Computed values

IrZrP in #216 | TASK | calculated E_gap 1.68 eV
Pd2Ti2GeSi in #160, ε_biax = +1.2% in the (0001) plane | PBEsol | calculated E_gap 0.64 eV
ZnHg2Pb2S5 in #119 | MACE-MPA-0 (machine-learned potential) | lowest zone-center optical phonon frequency (negative if imaginary) -36.84 cm^-1
Ba2Zn2SiPb in P-6m2, +2.25% shear strain between [1-100] and [11-20] | PBEsol (remark: without LO-TO splitting) | highest Γ-point phonon frequency 229 cm^-1
NiTiSi in #129 | PBEsol | bulk resistivity at room temperature 33.1 μΩ-cm
YNiB2 in Amm2 | r2SCAN | longest center-to-vertex distance in the Y coordination polyhedron 3.139 angstrom
SrAs2Se3S in #1 | MS-PBEl | mean atomic volume 30.7 Å3/atom
Ga2InAlN2As2 in #6 | r2SCAN | E_form -0.39 eV per atom
Cd2Nb in #191 | r2SCAN | density of states within about 0.2 eV of the Fermi energy 0.875 states/eV per atom | average electron speed at the Fermi level 2.468 10⁵ m/s | direction-averaged Drude plasma frequency 2.882 eV | intraband plasma frequency ω_p (E ∥ ab) 2.054 eV | unscreened plasma frequency along c 4.060 eV | product of resistivity and electron mean free path, averaged over directions 21.74 10⁻¹⁶ Ω m²
PdCs2Se2 in #71, cell parameters taken from Cs2PdS2 | r²SCAN+D3(BJ)-ATM | lowest zone-center optical phonon frequency (negative if imaginary) 35.41 cm^-1 | average electronic part of the relative permittivity 6.137 | long-wavelength index of refraction (isotropic average) 2.477
cubic Pt3Zr, ε_biax = +1.5% in the (001) plane | LDA | lowest zone-center optical phonon frequency (negative if imaginary) 109.5 cm^-1
PdTiGe in #189 | AM05 | density of states within about 0.2 eV of the Fermi energy 0.559 states/eV per atom